First-principles data

Task: estimate the r2SCAN meta-GGA result for Y4MgRh3O12 in P-1.
Answer: mean Bader charge (Y) 2.24 e, mean Bader charge (Mg) 1.75 e, mean Bader charge (Rh) 1.40 e and mean Bader charge (O) -1.24 e

Task: estimate the r2SCAN meta-GGA result for Ta4GeB3 in No. 194.
Answer: mean Bader charge (Ta) 1.45 e, mean Bader charge (Ge) -0.88 e and mean Bader charge (B) -1.63 e